Simulation summary

According to DFT-r2SCAN, a Mg atom occupying an In lattice site (Mg_{In}) in cubic Zr6AgIn (Pm-3) (1 in 4) has an electronic DOS in a window of about ±0.4 eV centered on the Fermi energy of 0.973 states/eV per atom. At the DFT-HSE06 level, a neutral Ga vacancy (V_{Ga}) in tetragonal LaRu2Ga2B (P4/mmm) (24-atom cell) shows an electronic DOS in a window of about ±0.4 eV centered on the Fermi energy of 0.331 states/eV per atom. At the GAM level, a neutral Yb vacancy in Yb2O2S (P-3m1) (30-atom cell) shows an electronic DOS in a window of about ±0.4 eV centered on the Fermi energy of 0.577 states/eV per atom. At the SG4 level, a La atom occupying a Ba lattice site (La_{Ba}) in rhombohedral BaAu2In (R-3m) (1 in 8) shows an electronic DOS in a window of about ±0.4 eV centered on the Fermi energy of 0.592 states/eV per atom. At the r²SCAN+rVV10 level, a neutral Ca vacancy (V_{Ca}) in monoclinic Ca2LaCu4Ga2 (C2/m) (27-atom cell) shows an electronic DOS in a window of about ±0.4 eV centered on the Fermi energy of 0.536 states/eV per atom. At the DFT-PBEsol level, a neutral Ni vacancy (V_{Ni}) (site 2 of 5) in tetragonal MnNi14Sn (P4/mmm) (32-atom cell) shows an electronic DOS in a window of about ±0.4 eV centered on the Fermi energy of 1.329 states/eV per atom, a spin polarisation in the vicinity of the Fermi level of -38.35 %, a total spin magnetic moment of the cell of 19.16 Bohr magnetons and a largest atomic spin magnetic moment of 3.225 Bohr magnetons. At the DFT-HSE06 level, an Al atom occupying a Pt lattice site (Al_{Pt}) in tetragonal PtAu2Cu4 (I4/mmm) (1 in 4) shows an electronic DOS in a window of about ±0.4 eV centered on the Fermi energy of 0.240 states/eV per atom. According to DFT (LDA), La5Cu2Bi (I4/mcm) has an electronic DOS in a window of about ±0.4 eV centered on the Fermi energy of 1.203 states/eV per atom. At the DFT (LDA) level, monoclinic Y8P3S4 (C2/m) shows an electronic DOS in a window of about ±0.4 eV centered on the Fermi energy of 0.374 states/eV per atom. According to vdW-DF3-opt1, TiNbCN (C2/m) has an electronic DOS in a window of about ±0.4 eV centered on the Fermi energy of 0.390 states/eV per atom. At the rMS-RPBEl level, tetragonal TiPd6In (P4/mmm) shows an electronic DOS in a window of about ±0.4 eV centered on the Fermi energy of 0.527 states/eV per atom. At the PBEsol+SOC level, orthorhombic ScFe2SiC (Cmcm) shows an electronic DOS in a window of about ±0.4 eV centered on the Fermi energy of 0.854 states/eV per atom. According to DFT (LDA), Cl substituting for Se (site 1 of 3) in La6BiSe5 (C2/m) (1 in 15) has an electronic DOS in a window of about ±0.4 eV centered on the Fermi energy of 0.517 states/eV per atom. At the DFT-HSE06 level, Ba substituting for Sr in SrCa2ZnN (Pmmm) (1 in 6) shows an electronic DOS in a window of about ±0.4 eV centered on the Fermi energy of 0.547 states/eV per atom. At the DFT-r2SCAN level, orthorhombic Sn2S2TeSe (Pmc21) shows an electronic DOS in a window of about ±0.4 eV centered on the Fermi energy of 0.115 states/eV per atom. At the DFT-HSE06 level, tetragonal Ti3Pt2Ga (P4/mmm) shows an electronic DOS in a window of about ±0.4 eV centered on the Fermi energy of 0.691 states/eV per atom. At the DFT-PBEsol level, a neutral Mg vacancy (V_{Mg}) in orthorhombic MgCuO2 (Cmme) (32-atom cell) shows an electronic DOS in a window of about ±0.4 eV centered on the Fermi energy of 0.249 states/eV per atom. At the DFT-r2SCAN level, Zr4PtGa3 (Pmm2) shows an electronic DOS in a window of about ±0.4 eV centered on the Fermi energy of 0.624 states/eV per atom. At the DFT-HSE06 level, a Ba atom occupying a K lattice site (Ba_{K}) in cubic K2HfNbO6 (Fm-3m) (1 in 8) shows an electronic DOS in a window of about ±0.4 eV centered on the Fermi energy of 0.350 states/eV per atom. According to DFT-PBEsol, a Mn atom occupying a Ni lattice site (Mn_{Ni}) in rhombohedral Ca2Rh3Ni (R-3m) (1 in 4) has an electronic DOS in a window of about ±0.4 eV centered on the Fermi energy of 0.932 states/eV per atom, a spin polarisation in the vicinity of the Fermi level of 1.10 %, a total spin magnetic moment of the cell of 2.869 Bohr magnetons and a largest atomic spin magnetic moment of 3.091 Bohr magnetons. According to DFT-r2SCAN, Mn substituting for Mg in Ca3Mg2Ag (P4/mmm) (1 in 8) has an electronic DOS in a window of about ±0.4 eV centered on the Fermi energy of 0.713 states/eV per atom, a spin polarisation in the vicinity of the Fermi level of -1.00 %, a total spin magnetic moment of the cell of 4.296 Bohr magnetons and a largest atomic spin magnetic moment of 4.735 Bohr magnetons. According to BEEF-vdW, Ge substituting for Nb in WC-type NbN (P-6m2) (1 in 18) has an electronic DOS in a window of about ±0.4 eV centered on the Fermi energy of 0.252 states/eV per atom. According to DFT-PBEsol, orthorhombic TiGe2 (Pnma) has an electronic DOS in a window of about ±0.4 eV centered on the Fermi energy of 0.355 states/eV per atom. According to DFT-r2SCAN, a neutral Ni vacancy (site 2 of 4) in Ni9Zn2Sb (P4/mmm) (48-atom cell) has an electronic DOS in a window of about ±0.4 eV centered on the Fermi energy of 0.778 states/eV per atom, a spin polarisation in the vicinity of the Fermi level of -47.12 %, a total spin magnetic moment of the cell of 11.35 Bohr magnetons and a largest atomic spin magnetic moment of 0.582 Bohr magnetons.